## 4H-SiC(0001) with single-bilayer steps and hydrogen passivation everywhere but the reaction site, reaction F* + H* → HF(g) (recombinative desorption) at an atom of a step's edge and a top atom bonded to it (C-F and Si-H), periodic surface cell, 2.62 nm²
HSE06-D3(BJ)//r²SCAN+rVV10 results
remark: not checked against measurements
energy of reaction to the separated products: 1.33 eV
energy of reaction to the adsorbed products (desorption not included): 0.73 eV
energy cost of desorbing the gaseous product from the surface: 0.60 eV

## adsorbed aluminum cluster of 6 atoms on clean α-Al2O3(0001), most stable structure located, not reacted with the substrate
r²SCAN+rVV10 results
remark: this method missed its lab check
cluster binding energy per atom vs. separated adatoms on the surface (positive = bound): 0.40 eV
adatom detachment energy (one atom, final state an isolated adatom): 0.37 eV
energy per atom relative to the bulk metal: 0.45 eV
energy released per atom on forming the adsorbed cluster from free gas-phase atoms (positive if exothermic): 3.29 eV
E_4 + E_2 − EN (adsorbed clusters, N the total number of atoms): 1.49 eV
E_3 + E_3 − EN (adsorbed clusters, N the total number of atoms): 1.18 eV

## the reaction BH2N(C(CH3)(NCH3))(CH3)* → BHN(C(CH3)(NCH3))(CH3)* + H* on Ru(10-15)
RPBE//rev-vdW-DF2 results
energy barrier for the surface reaction from the adsorbed initial state: 0.14 eV
transition-state energy referenced to the vapour-phase reactant: -1.39 eV

## wurtzite ZnO (space group P63mc), Nb on Zn's site, charge +3, no free-carrier scattering, 1e20 defects/cm³, 300 K, relaxation-time approximation
HSE06 (partly with r²SCAN force constants) + T-matrix and Boltzmann transport results
remark: the same calculation in r2SCAN missed its lab check on dopants that give free carriers; the defect's scattering is probably a little low; the change in the bonds probably reaches beyond the atoms calculated
frequency below which phonons carry 50% of the heat: 1.5 THz
phonon mean-free-path threshold below which 50% of heat conduction occurs: 180 nm

## diamond cubic Si (space group Fd-3m), vacancy of Si next to interstitial F, charge -1, spin 1, about C3v symmetry, nucleus: F with 1 Si at 1.63 Å, part of the defect, 2.82 Å from the atom with the most spin
DD-PBE0 on HSE06 geometries results
N↑ − N↓ in the atom's Voronoi cell: 0.059 electrons

## rutile GeO2 (space group P42/mnm), In substitutional on Ge, charge state -1, free-carrier scattering neglected, defect concentration 1 × 10²⁰ cm⁻³, T = 300 K, RTA
HSE06 (partly with r²SCAN force constants) + T-matrix and Boltzmann transport results
remark: the same calculation in r2SCAN missed its lab check on dopants that give free carriers; the defect's scattering is probably a little low
frequency below which phonons carry 50% of the heat: 3.8 THz
phonon mean-free-path threshold below which 50% of heat conduction occurs: 65 nm

## free-standing (110) slab of polar orthorhombic (Pca21) Hf0.5Zr0.5O2 with 8 cation layers, -3% in-plane biaxial strain, no adsorbates, polar axis along [001], Hf and Zr on alternating planes
r²SCAN+rVV10 results
remark: the same calculation in HSE06 missed its lab check; it may have no barrier to the lower form; only metastable; the k-mesh can miss a band edge
E_vac − E_VBM(bulk) averaged over both surfaces: 6.14 eV

## the reaction SiHCl3* → SiCl3* + H* on Si-terminated hexagonal MoSi2(10-11)
harmonic transition-state theory on rev-vdW-DF2 results
remark: this method missed its lab check on barriers; DFT didn't follow the whole path
log10(kf/s⁻¹) at 200 °C: 9.0
log10(kf/s⁻¹) at 300 °C: 9.5
log10(kf/s⁻¹) at 400 °C: 9.9
log10 kb (s⁻¹ per site, unit coverages) at 300 °C: 4.0
log10 of the reaction probability per gas-surface collision at 300 °C: -3.2

## gaseous HfPhCl3, name: trichloro(phenyl)hafnium
ωB97M-V without VV10//ωB97X-D3(BJ) results
total dipole moment: 2.15 D

## BN (space group F-43m), Ti substitutional on B, defects of charge +1 at 1 × 10²⁰ cm⁻³, no scattering by free electrons or holes
HSE06 (partly with r²SCAN force constants) + T-matrix and Boltzmann transport results
remark: the same calculation in r2SCAN missed its lab check on dopants that give free carriers; from a small supercell, whose images affect the defect strongly
average defect scattering rate of 3 THz phonons from mass contrast alone: 0.21 ns⁻¹
average defect scattering rate of 4 THz phonons from mass contrast alone: 0.78 ns⁻¹
average defect scattering rate of 6 THz phonons from mass contrast alone: 6.2 ns⁻¹
average defect scattering rate of 8 THz phonons from mass contrast alone: 45 ns⁻¹
average defect scattering rate of 12 THz phonons from mass contrast alone: 220 ns⁻¹
average defect scattering rate of 16 THz phonons from mass contrast alone: 75 ns⁻¹

## t-phase (P42/nmc) Hf0.5Zr0.5O2 with La and Ti dopants on 12.5% and 6.25% of the cation sites and compensating vacancies on 3.12% of the O sublattice, fully relaxed, single Hf13Zr13La4Ti2O62 SQS
DFT-LDA results
remark: not checked against measurements; the tetragonal cell is distorted, and is tetragonal only on average
min(apc, bpc, cpc): 5.083 Å
median of the three pseudocubic lattice parameters: 5.101 Å
length of the longest pseudocubic cell edge: 5.141 Å

## ZrO2 (space group P42/nmc), Ti at an interstitial site
hybrid DFT (HSE06) results
remark: a lower state may be missing; less sure for a partly filled d or f shell; the host's gap may be too narrow; this method missed its lab check
(2+/+) level relative to the valence band maximum: 4.20 eV
(2+/+) level's depth below the conduction band minimum: 1.54 eV
(+/0) level relative to the valence band maximum: 4.47 eV
(+/0) level's depth below the conduction band minimum: 1.27 eV

## CsCl-type LaIn, r2SCAN-optimized geometry
PBEsol + Boltzmann transport with a constant mean free path results
remark: not checked against measurements; the lattice has imaginary phonons at 295 K in one or more functionals
orbital magnetoresistance with the field perpendicular to the current (three-axis average, field × mean free path = 100 T nm): 1.1 %
orbital magnetoresistance with the field perpendicular to the current (three-axis average, field × mean free path = 1000 T nm): 36 %
three-axis-averaged longitudinal orbital magnetoresistance at Bλ = 100 T·nm: 0.35 %
three-axis-averaged longitudinal orbital magnetoresistance at Bλ = 1000 T·nm: 8.6 %

## α-cristobalite SiO2(101) with 4.9 single silanols per nm², C atom (in a molecule with no bond to the surface; bonded to 3 H and N; one of 6 alike) of intact adsorbed HfCp(NMe2)3, coverage 0.61 per nm²
r²SCAN ΔSCF on r²SCAN+rVV10 geometries results
remark: not checked against measurements
C 1s BE shift with respect to C attached to 3 H and one N in the free CpHf(NMe2)3 molecule: 0.63 eV
initial-state term of the carbon 1s core-level shift (CLS), taking carbon bonded to 3 H and N in an isolated (C₅H₅)Hf[N(CH₃)₂]₃ molecule as zero: 1.02 eV
final-state contribution to the C 1s core-level shift relative to C bonded to 3 H and N in gas-phase HfCp(NMe2)3: -0.39 eV

## MoO(OH)Cl2* dissociation to MoO2Cl2* + H* at the (110) surface of molybdenum
harmonic transition-state theory on r²SCAN+rVV10//rev-vdW-DF2 results
remark: the same calculation in rev-vdW-DF2 missed its lab check on barriers
log10(kf/s⁻¹) at 200 °C: 8.9
log10(kf/s⁻¹) at 300 °C: 9.6
log10(kf/s⁻¹) at 400 °C: 10.2
log10 kb (s⁻¹ per site, unit coverages) at 300 °C: -0.6

## reaction Co(EtCp)2* → Co(EtCp)* + (EtCp)* on Al/Co-terminated CoAl(110)
harmonic transition-state theory on RPBE//rev-vdW-DF2 results
remark: DFT didn't follow the whole path
log10 kb (s⁻¹ per site, unit coverages) at 300 °C: -7.4
log10 of the reaction probability per gas-surface collision at 300 °C: -16.4